DFT results

According to HSE, SrMgAu2Sn2 (P-3m1) (on the lattice of SrMgAu2Ga2) has a calculated VBM–CBM gap of 0.00 eV.
At the HISS+SOC level, CdHg2ZnS4 (R3m) shows a calculated VBM–CBM gap of 1.65 eV.
At the B1WC level, BaSrZnAs2 (Cmc2_1) shows a calculated VBM–CBM gap of 1.11 eV.
According to HSE12, CsH2N (Cm) has a calculated VBM–CBM gap of 3.47 eV.
According to r2SCANh, ZnHgC4N4Se3S (P1) has a calculated VBM–CBM gap of 3.34 eV.
According to LDA, MgCN2 (R-3m) (-0.5% uniaxial strain along [0001]) has a calculated VBM–CBM gap of 3.61 eV.
According to r2SCANh, AgRhS2 (P-3m1) has a calculated VBM–CBM gap of 0.94 eV.
At the HSE level, BaNa2Mg (Fm-3m) shows a calculated VBM–CBM gap of 0.00 eV.